At the rev-vdW-DF2 on r2SCAN+rVV10 geometries level, the reaction Si-N + HCl → Si-Cl + H-N of one molecule with one Si-N bond in amorphous Hf2Si2O5N2 (at one 1.7 Å bond picked for a low transition state, with the attacked Si bonded to 3 O and 1 N, and the leaving N to 2 Si and 2 Hf at angles of 88°, 121° and 142° to the bond) (remark: not checked against measurements; a learned potential made the glass; the search is unsure in glasses with a metal) shows an energy of the molecule beside the bond before it reacts (relative to the free gas and the empty glass) of 0.38 eV.

At the rev-vdW-DF2 on r2SCAN+rVV10 geometries level, the reaction In-O + H2 → In-H + H-O of one molecule with one In-O bond in InGaZnO4 (amorphous) (single 2.2 Å bond chosen for low ETS, 5 O around the attacked In, 2 Zn and 2 In around the leaving O, whose other bonds make 103°, 104° and 105° with this one) (remark: not checked against measurements; a learned potential made the glass; other bonds change too; the search is unsure in glasses with a metal; includes a lasting rearrangement of the glass) shows an energy of the molecule beside the bond before it reacts (relative to the free gas and the empty glass) of 1.03 eV.

At the r2SCAN on r2SCAN+rVV10 geometries level, the reaction Si-OH + CH3OH → Si-OCH3 + H2O of one molecule with one Si-OH bond in Si36O75H6 model of amorphous SiO2 with a 1:6 OH-to-Si ratio (attack at Si in 4-fold O coordination, leaving O attached to 1 H and 1 Si with a bond angle of 120°, at one 1.61 Å bond selected for a low-energy TS) (remark: not checked against measurements; the glass is a bond-switching model) shows an energy of the molecule beside the bond before it reacts (relative to the free gas and the empty glass) of -0.10 eV.

According to r2SCAN+rVV10, the reaction S-S + CH3OH → S-OCH3 + H-S of one molecule with one S-S bond in GeS2 (amorphous) (one 2.06 Å S–S bond picked for a low transition state, attacked S bonded to 1 S and 1 Ge, leaving S bonded to 1 S and 1 Ge at 100° to the bond) (remark: not checked against measurements; a learned potential made the glass) has an energy of the molecule beside the bond before it reacts (relative to the free gas and the empty glass) of -0.66 eV.

According to r2SCAN+rVV10, the reaction Si-CH3 + H2S → Si-SH + CH4 of one molecule with one Si-CH3 bond in Si30C10O55H30 supercell representing OSG (SiCOH) with 1 terminal methyl per 3 Si (scissile bond of 1.84 Å chosen to give a low-energy product, attacked Si center bearing 3 O and 1 C, departing C bearing 3 H and 1 Si, angled 110°, 111° and 112° from that bond) (remark: not checked against measurements; the glass is a bond-switching model) has an energy of the molecule beside the bond before it reacts (relative to the free gas and the empty glass) of -0.44 eV.

At the r2SCAN+rVV10 level, the reaction Si-O + CH3OH → Si-OCH3 + H-O of one molecule with one Si-O bond in organosilicate glass (SiCOH) with CH3/Si = 1 (Si22C22O33H66 model) (one bond chosen as representative, 1.62 Å long, coordination 3 O + 1 C at the attacked Si and 2 Si at the leaving O, angle at that O 132°) (remark: not checked against measurements; the glass is a bond-switching model) shows an energy of the molecule beside the bond before it reacts (relative to the free gas and the empty glass) of -0.56 eV.